ωB97X-D3(BJ) predicts that a gas-phase ligand-exchange intermediate (reactants TaH2Br3 + AlH3, products TaH3Br2 + AlH2Br) (singlet, with both the reactant and the product bonds) has an aluminum–bromine distance for the bond that the reaction forms of 2.44 Å and an aluminum-bromine bond order from Mayer analysis for the bond that the reaction forms of 0.60.